Calculated properties

With r2SCAN ΔSCF on r2SCAN+rVV10 geometries, we obtain for a surface Hf atom (bonded to 3 O and 4 F, and to F of the adsorbate; 2.1 Å below the adsorbate-free surface's top heavy atom) beside intact adsorbed ClF3 on fluorinated m-HfO2(-111) at a coverage of 18.3 F atoms nm⁻² (areal coverage of 0.76 per square nanometer) (remark: its lab check passed, but had no case like this; the surface is metastable, as it has a lower form; partly dissociated, with a bond stretched by over 18%; a bond of the surface opens; less sure for a transition metal in a compound) a Hf 4f7/2 BE shift from the substrate signal of 1.01 eV, a Hf 4f7/2 BE shift from the substrate line (initial-state part only) of 0.73 eV and a screening component of the substrate-referenced hafnium 4f7/2 binding-energy shift of 0.28 eV.